According to HSE06-D3(BJ)//r2SCAN+rVV10, a neutral S atom on Si's site in biaxially strained (+1.5%) clean Si(001)-(2×1) (A = 2.44 nm² per surface cell) (remark: r2SCAN+rVV10 missed its lab check; its electronic state is in doubt; may include the trapping of the dopant's carrier; the reference's carrier lies at the surface, so it depends on that one's depth) has a ΔE_seg (L9 → L1, surface layer), <0 favourable of -3.18 eV, a segregation energy from the ninth to the third atomic layer (under a dimer row), negative if favourable of -1.29 eV, a segregation energy from the ninth to the fourth atomic layer (between the dimer rows), negative if favourable of -0.28 eV and a segregation energy from the ninth to the sixth atomic layer, negative if favourable of -0.21 eV. At the rev-vdW-DF2//r2SCAN+rVV10 level, a neutral Al atom on Si's site in H/Si(001)-(2×1) surface subjected to −3.0% in-plane biaxial strain (in-plane supercell area of 2.22 nm²) (remark: r2SCAN+rVV10 missed its lab check) shows a segregation energy from the ninth atomic layer to the top atomic layer (negative if favourable) of -0.27 eV, an E_seg (9th → 2nd atomic layer), negative when favorable of -0.04 eV, a segregation energy L9 → L3 (between dimer rows), negative if segregation is favoured of -0.24 eV, a segregation energy from the ninth atomic layer to the third atomic layer (under a dimer row), negative if favorable of 0.14 eV, a segregation energy from the ninth atomic layer to the fourth atomic layer (between the dimer rows), negative if favorable of -0.13 eV and an E_seg from layer 9 to layer 4 under a dimer row, negative if favourable of 0.18 eV. According to HSE06-D3(BJ)//r2SCAN+rVV10, a neutral Si atom on C's site in diamond(001)-(2×1):H (A = 1.01 nm² per surface cell) (remark: r2SCAN+rVV10 missed its lab check) has a ΔE_seg (L9 → L1, surface layer), <0 favourable of -2.94 eV, an E_seg(9→2), negative = favourable of -1.94 eV, a ΔE_seg (L9 → L3, trough site between dimer rows), <0 favourable of -1.85 eV, a segregation energy from the ninth to the third atomic layer (under a dimer row), negative if favourable of 0.31 eV, a segregation energy from the ninth to the fourth atomic layer (between the dimer rows), negative if favourable of -1.07 eV and a segregation energy from layer 9 to layer 4 (beneath a dimer row), negative if favorable of 0.84 eV. At the rev-vdW-DF2//r2SCAN+rVV10 level, a neutral As atom on Si's site in clean Si(001)-2×1, strained by −1.5% in its plane (2.29 nm² cell) (remark: r2SCAN+rVV10 missed its lab check; a carrier lies partly on the slab's underside; may include the trapping of the dopant's carrier) shows a segregation energy from the ninth atomic layer to the top atomic layer (negative if favourable) of -1.21 eV, an E_seg (9th → 2nd atomic layer), negative when favorable of -0.28 eV, a segregation energy L9 → L3 (between dimer rows), negative if segregation is favoured of -0.09 eV, a segregation energy from the ninth atomic layer to the third atomic layer (under a dimer row), negative if favorable of -0.29 eV, a segregation energy from the ninth atomic layer to the fourth atomic layer (between the dimer rows), negative if favorable of -0.13 eV and an E_seg from layer 9 to layer 4 under a dimer row, negative if favourable of -0.34 eV.